Calculated properties

## PdAg$_{8}$ (space group I4/mmm, No. 139), (1 0 0) facet, 8.6 Å slab
r2SCAN results
mean distance to the nearest neighbour: 2.814 Å
distance between the film's outermost nuclei: 7.059 Å
shortest distance between two atoms: 2.803 Å

## FeB4 (space group Pnnm), (010) surface, 10.5 Å film
PBEsol results
mean distance to the nearest neighbour: 1.740 Å
distance between the film's outermost nuclei: 9.943 Å
shortest distance between two atoms: 1.632 Å

## In$_{4}$PAs$_{2}$Sb (space group I$\bar{4}$2m, No. 121), (1 0 0) facet, 15.4 Å slab
r2SCAN results
mean distance to the nearest neighbour: 2.627 Å
distance between the film's outermost nuclei: 12.80 Å
shortest distance between two atoms: 2.546 Å

## MgGa$_{2}$SiAs$_{4}$ (space group I$\bar{4}$2m, No. 121), (1 0 0) facet, 11.5 Å slab
r2SCAN results
mean distance to the nearest neighbour: 2.422 Å
distance between the film's outermost nuclei: 11.37 Å
shortest distance between two atoms: 2.344 Å

## Pd2Te3 (space group P-3m1), (10-10) surface, 3.5 Å film
r2SCAN results
mean distance to the nearest neighbour: 2.656 Å
distance between the film's outermost nuclei: 2.121 Å
shortest distance between two atoms: 2.625 Å

## TaSn3S2Se6 (space group P2/m), sheet, 2 layers
r2SCAN+D3(BJ) results
mean distance to the nearest neighbour: 2.596 Å
height between the outermost atoms: 9.471 Å
mean spacing of the layers: 6.161 Å

## BaZnP, (010) slab, about 12 Å thick, orientation given in the ordered crystal's axes, with mercury in place of the outermost zinc
PBEsol results
mean distance to the nearest neighbour: 2.647 Å
height between the outermost atoms: 12.88 Å
distance from a replaced site to the nearest atom of the rest of the film: 3.313 Å

## YAuSi (space group P6$_{3}$mc, No. 186), (11$\bar{2}$0) facet, 10.6 Å slab
r2SCAN results
mean distance to the nearest neighbour: 2.617 Å
distance between the film's outermost nuclei: 8.825 Å
shortest distance between two atoms: 2.411 Å

## VRuCoGa (space group P4mm, No. 99), (1 1 0) facet, 4.2 Å slab
PBEsol results
mean distance to the nearest neighbour: 2.360 Å
distance between the film's outermost nuclei: 2.600 Å
shortest distance between two atoms: 2.278 Å

## Co$_{2}$PdNi$_{2}$ (space group I4/mmm, No. 139), (1 1 0) facet, 7.2 Å slab
r2SCAN results
mean distance to the nearest neighbour: 2.431 Å
distance between the film's outermost nuclei: 5.841 Å
shortest distance between two atoms: 2.362 Å

## ZrTaAg (space group P4/nmm, No. 129), (1 0 0) facet, 8.5 Å slab
r2SCAN results
mean distance to the nearest neighbour: 2.820 Å
distance between the film's outermost nuclei: 7.028 Å
shortest distance between two atoms: 2.700 Å

## TaMo (space group I4/mmm), (110) surface, 4.8 Å film
r2SCAN results
mean distance to the nearest neighbour: 2.623 Å
distance between the film's outermost nuclei: 2.965 Å
shortest distance between two atoms: 2.582 Å